First-principles data

r2SCAN meta-GGA run on intermetallic Sc2HfGa5 (I4mm, no. 107) finished: D(EF) with spin-orbit interaction = 0.38 per eV per atom
r2SCAN meta-GGA run on intermetallic AuZn6Ga2 (Immm, no. 71) finished: D(EF) with spin-orbit interaction = 0.30 per eV per atom
r2SCAN meta-GGA run on Hf4SnC2Sb (P-6m2) finished: D(EF) with spin-orbit interaction = 0.45 per eV per atom
r2SCAN+rVV10 run on CuGe2Te4 (P-42m) finished: D(EF) with spin-orbit interaction = 0.42 per eV per atom
r2SCAN meta-GGA run on intermetallic SrZrPt (P4/nmm, no. 129) finished: D(EF) with spin-orbit interaction = 0.86 per eV per atom
r2SCAN meta-GGA run on Sc4BBi2 (I4/mmm, no. 139) finished: D(EF) with spin-orbit interaction = 0.70 per eV per atom
r2SCAN meta-GGA run on intermetallic NbVW2 (Immm, no. 71) finished: D(EF) with spin-orbit interaction = 0.80 per eV per atom, spin-orbit-corrected cohesive energy E_coh = 6.57 eV/atom
r2SCAN meta-GGA run on ScAu4Zn6 (P-6m2) finished: D(EF) with spin-orbit interaction = 0.40 per eV per atom
r2SCAN meta-GGA run on Ta2Nb2C3 (tantalum niobium carbide) (C2/m, no. 12) finished: D(EF) with spin-orbit interaction = 0.39 per eV per atom, spin-orbit-corrected cohesive energy E_coh = 7.90 eV/atom
r2SCAN meta-GGA run on intermetallic Pd5Pt5Cu2 (C2/m, no. 12) finished: D(EF) with spin-orbit interaction = 1.17 per eV per atom
r2SCAN meta-GGA run on intermetallic Ti5AuGa4 (P4/mmm, no. 123) finished: D(EF) with spin-orbit interaction = 0.61 per eV per atom
r2SCAN meta-GGA run on intermetallic Hf3Zr3GaBi2 (P-62m, no. 189) finished: D(EF) with spin-orbit interaction = 0.32 per eV per atom
r2SCAN meta-GGA run on Hf2IrPd (Cmcm) finished: D(EF) with spin-orbit interaction = 0.54 per eV per atom
r2SCAN meta-GGA run on Pd8SnP2 (palladium tin phosphide) (C2/m, no. 12) finished: D(EF) with spin-orbit interaction = 0.38 per eV per atom
r2SCAN meta-GGA run on intermetallic Ir2ZnAl (Fm-3m, no. 225) finished: D(EF) with spin-orbit interaction = 0.24 per eV per atom, spin-orbit-corrected cohesive energy E_coh = 5.11 eV/atom
r2SCAN+rVV10 run on MnAuTe4 (manganese gold telluride) (P2/m, no. 10) finished: D(EF) with spin-orbit interaction = 0.33 per eV per atom
r2SCAN meta-GGA run on Y2ZrPt2 (P4/mbm) finished: D(EF) with spin-orbit interaction = 0.95 per eV per atom, spin-orbit-corrected cohesive energy E_coh = 5.82 eV/atom
r2SCAN meta-GGA run on Mg2Pt4Si3 (magnesium platinum silicide) (Cmce, no. 64) finished: D(EF) with spin-orbit interaction = 0.33 per eV per atom, spin-orbit-corrected cohesive energy E_coh = 4.98 eV/atom
r2SCAN meta-GGA run on intermetallic Pd2Pt3Ga (C2/m, no. 12) finished: D(EF) with spin-orbit interaction = 0.86 per eV per atom
r2SCAN+rVV10 run on TeSe (Cmcm, no. 63) finished: D(EF) with spin-orbit interaction = 0.53 per eV per atom
r2SCAN meta-GGA run on La2Ru3IrGe4 (P-4m2) finished: D(EF) with spin-orbit interaction = 0.41 per eV per atom
r2SCAN meta-GGA run on intermetallic AgAuZn5 (Imma, no. 74) finished: D(EF) with spin-orbit interaction = 0.23 per eV per atom
r2SCAN meta-GGA run on Cu6Au5Si (copper gold silicide) (Immm, no. 71) finished: D(EF) with spin-orbit interaction = 0.27 per eV per atom
r2SCAN meta-GGA run on Sr2PtCuAl4 (Amm2) finished: D(EF) with spin-orbit interaction = 0.45 per eV per atom
r2SCAN meta-GGA run on Mg2CrPt9 (P4/mmm) finished: D(EF) with spin-orbit interaction = 0.96 per eV per atom, spin-orbit-corrected cohesive energy E_coh = 4.94 eV/atom
r2SCAN+rVV10 run on intermetallic Sr4Ni3Bi8 (P-4m2, no. 115) finished: D(EF) with spin-orbit interaction = 0.66 per eV per atom
r2SCAN meta-GGA run on intermetallic Au8In3 (C2/m, no. 12) finished: D(EF) with spin-orbit interaction = 0.29 per eV per atom
r2SCAN meta-GGA run on BaRhSn3 (I4mm) finished: D(EF) with spin-orbit interaction = 0.38 per eV per atom
r2SCAN+rVV10 run on intermetallic AuBi (Fm-3m, no. 225) finished: D(EF) with spin-orbit interaction = 0.49 per eV per atom
r2SCAN meta-GGA run on Ba3GaSn2O9 (barium gallium tin oxide) (P-3m1, no. 164) finished: D(EF) with spin-orbit interaction = 0.42 per eV per atom
r2SCAN meta-GGA run on intermetallic Ca2RhPtSn4 (Amm2, no. 38) finished: D(EF) with spin-orbit interaction = 0.35 per eV per atom
r2SCAN meta-GGA run on MgMnAu2 (P4/mmm) finished: D(EF) with spin-orbit interaction = 0.29 per eV per atom